First-principles data

R3m InGaZnO₄ with 11.1% of the Zn atoms replaced by Ge (1.4×10²¹ cm⁻³), crystal with Ga and Zn in separate layers, periodic array of neutral dopants, at the undoped r2SCAN lattice, site symmetry m, no spin-orbit coupling
functional: TASK on r2SCAN geometries
remark: not checked against measurements
Fermi level above the conduction band edge (undoped host with as many electrons in jellium): 1.814 eV

Se-doped In₂O₃ (Ia-3, 9.5×10²⁰ cm⁻³, 3.12% of In sites substituted), periodic array of neutral dopants, site beside 6 O, at the undoped r2SCAN lattice, site symmetry 1, no spin-orbit coupling
functional: HSE06 on r2SCAN geometries
remark: not checked against measurements; another form is close in energy, and other methods may prefer it
Fermi level above the conduction band edge (undoped host with as many electrons in jellium): 1.230 eV